- ordered Cd₀.₅Zn₀.₅MnSe₂ (Pm, no. 6): PBE magnetic moment per atom 0.00 μB/atom
- KO₃Br (R3m, no. 160): LDA calculated Eg (direct) 2.719 eV
- ordered Sc₀.₈In₀.₂N (R3̄m, no. 166): PET-OMAD-S (machine-learned potential) lowest q = 0 optical phonon frequency ν_opt (minus sign if imaginary) 99.56 cm⁻¹
- Gd₂RuMnO₆ (Fm3̄m, no. 225): LDA atomic volume 10.8 Å³/atom
- Zn₄InAlO₇ (P6₃/mmc, no. 194): SevenNet-0 (machine-learned potential) shear modulus (VRH average) 46.59 GPa, E_VRH 126.5 GPa, single-crystal elastic constant C11 208.2 GPa, single-crystal elastic constant C12 122.4 GPa, single-crystal elastic constant C13 106.0 GPa, single-crystal elastic constant C33 247.3 GPa
- ZnScZr₂ (Pmm2, no. 25), at 6 GPa: PBEsol atomic volume 18.8 Å³/atom
- Zr₂CN (C2/c, no. 15): SCAN (remark: doubtful: it includes the strain energy of another functional's geometry) ΔEf -1.58 eV per atom
- K₃W₂OBr₁₀ (I4/mmm, no. 139): PBE (remark: doubtful) mean density of states in a window of roughly ±0.4 eV centred on EF 0.616 states/eV per atom
- Mn₃Ni₉Ga₄ (P4/mmm, no. 123): PBE a 5.371 Å, cell parameter along the c axis 6.685 Å, crystallographic density Dx 8.368 g/cm³, average nearest-neighbor distance ⟨dNN⟩ 2.518 Å, shortest bond length from Ga to its first coordination sphere 2.517 Å, maximum distance from Ga to its first-shell neighbors 2.686 Å
- 2H-SnS2 (P-3m1), +1% uniaxial strain along [1-100], other dimensions held: PBE+D3(BJ) E_strained − E_unstrained 0.800 meV/atom, uniaxial tensile stress (negative in compression) 1.225 GPa
- Pb₂MgSe₂Te (P3̄m1, no. 164), +2.4% axial strain in the [0001] direction: PBE electron band mass 0.22 m_0
- ordered Mg₀.₅Zn₀.₅Cu₃ (P4/mmm, no. 123), biaxial ε∥ = -0.8%, (110) plane: PBEsol mean density of states in a window of roughly ±0.2 eV centred on EF 0.291 states/eV per atom, E_strained − E_unstrained 1.350 meV/atom, average of the two in-plane principal stresses (tension taken as positive) -1.934 GPa